{"formula": "GaAu", "sg": "Pnma", "xc": "AM05", "DOS within ~0.4 eV of EF [states/eV per atom]": 0.259}
{"formula": "Pd5AuAg2", "sg": "Pbam", "xc": "DFT-PBEsol", "DOS within ~0.4 eV of EF [states/eV per atom]": 0.895}
{"formula": "Mn4VZr", "sg": "F-43m", "case": "neutral v_V, periodic cell with 24 atoms", "xc": "DFT-PBEsol", "DOS within ~0.4 eV of EF [states/eV per atom]": 1.450, "spin polarization near EF [%]": 7.89, "net spin magnetisation per cell [μ_B]": 5.058, "maximum atom-resolved spin moment [μ_B]": 0.403}
{"formula": "BaIrGaO6", "sg": "P312", "case": "neutral O vacancy, 27-atom cell", "xc": "vdW-DF2", "DOS within ~0.4 eV of EF [states/eV per atom]": 0.509}
{"formula": "Sr5Si2As", "sg": "Fmmm", "case": "Sb substituting for As, 1 in 4", "xc": "DFT-PBEsol", "DOS within ~0.4 eV of EF [states/eV per atom]": 0.367}
{"formula": "Ni2ScSb", "sg": "Fm-3m", "case": "Ga_Sb, sublattice concentration 1/8", "xc": "revTPSS", "DOS within ~0.4 eV of EF [states/eV per atom]": 0.515}
{"formula": "Sr3Bi2O", "sg": "Cmcm", "xc": "DFT-PBEsol", "DOS within ~0.4 eV of EF [states/eV per atom]": 0.195, "GH [GPa]": 20.47, "E_Hill [GPa]": 51.89, "ν_VRH": 0.268, "longitudinal acoustic velocity (polycrystalline average) [km s⁻¹]": 3.170, "S-wave velocity of the polycrystalline material [km s⁻¹]": 1.785}
{"formula": "IrTiSi", "sg": "Pnma", "case": "neutral V_Si, periodic cell with 24 atoms", "xc": "mBEEF", "remark": "doubtful: the average over energy may be far from the value at the Fermi level itself, and can even change the other way", "DOS within ~0.4 eV of EF [states/eV per atom]": 0.574}
{"formula": "Hf6CN2", "sg": "P-31m", "xc": "optB88-vdW", "DOS within ~0.4 eV of EF [states/eV per atom]": 0.713}
{"formula": "Cr2WTa", "sg": "P4/mmm", "case": "neutral V_Cr, periodic cell with 32 atoms", "xc": "HSE03", "DOS within ~0.4 eV of EF [states/eV per atom]": 0.630}
{"formula": "Cr2HgSe4", "sg": "I4_1/amd", "case": "Au_Hg, sublattice concentration 1/4", "xc": "DFT-PBEsol", "DOS within ~0.4 eV of EF [states/eV per atom]": 0.265, "spin polarization near EF [%]": 68.24, "net spin magnetisation per cell [μ_B]": 23.05, "maximum atom-resolved spin moment [μ_B]": 2.881}
{"formula": "Ni4BaO8", "sg": "R-3m", "case": "S_Ni (site 1 of 2), sublattice concentration 1/8", "xc": "DFT (LDA)", "DOS within ~0.4 eV of EF [states/eV per atom]": 0.564, "spin polarization near EF [%]": 42.03, "net spin magnetisation per cell [μ_B]": 5.819, "maximum atom-resolved spin moment [μ_B]": 0.907}
{"formula": "Fe2Co3", "sg": "I4/mmm", "case": "Cu substituting for Co (8-fold site), 1 in 15", "xc": "DFT-r2SCAN", "DOS within ~0.4 eV of EF [states/eV per atom]": 0.463, "spin polarization near EF [%]": -40.75, "net spin magnetisation per cell [μ_B]": 54.44, "maximum atom-resolved spin moment [μ_B]": 3.028}
{"formula": "Al2Cu2Ca", "sg": "I4/mmm", "case": "Ga_Al, sublattice concentration 1/10", "xc": "r2SCAN+D3(BJ)", "DOS within ~0.4 eV of EF [states/eV per atom]": 0.457}
{"formula": "Al2NbZr3C2", "sg": "P3m1", "case": "neutral Nb_Zr (site 1 of 3), periodic cell with 32 atoms", "xc": "mBEEF", "DOS within ~0.4 eV of EF [states/eV per atom]": 0.361}
{"formula": "AlAg3La", "sg": "I4mm", "xc": "DFT-HSE06", "DOS within ~0.4 eV of EF [states/eV per atom]": 0.599}
{"formula": "delta-Ni2Si", "case": "Pt_Ni (site 1 of 2), sublattice concentration 1/16", "xc": "SCAN", "DOS within ~0.4 eV of EF [states/eV per atom]": 0.381}
{"formula": "La3Te4", "sg": "I-43d", "xc": "AM05", "DOS within ~0.4 eV of EF [states/eV per atom]": 0.774}
{"formula": "Ti3Nb2CN4", "sg": "C2/m", "case": "Hf substituting for Ti (next to 2 C and 4 N), 16.7% Hf", "xc": "SCAN", "remark": "doubtful: the cells may differ in a second way, such as a distortion that only some of them made, so their differences needn't come from the stated change", "DOS within ~0.4 eV of EF [states/eV per atom]": 0.333}
{"formula": "GaZn2PtSc4", "sg": "R-3m", "case": "neutral Zn_Pt, periodic cell with 32 atoms", "xc": "DFT-r2SCAN", "DOS within ~0.4 eV of EF [states/eV per atom]": 0.526}
{"formula": "V2Nb5CN6", "sg": "P3m1", "case": "P_N (site 2 of 6), dopant: P, 16.7%", "xc": "mBEEF", "DOS within ~0.4 eV of EF [states/eV per atom]": 0.321}
{"formula": "Bi10Te3", "sg": "R-3m", "case": "neutral Bi_Te (6-fold site), periodic cell with 52 atoms", "xc": "rVV10", "DOS within ~0.4 eV of EF [states/eV per atom]": 0.272}
{"formula": "tetragonal FeSi2", "xc": "DFT-r2SCAN", "DOS within ~0.4 eV of EF [states/eV per atom]": 0.386}
{"formula": "Cu3AsS4", "sg": "P-43m", "case": "Pd substituting for Cu, 16.7% Pd", "xc": "DFT-r2SCAN", "DOS within ~0.4 eV of EF [states/eV per atom]": 0.399}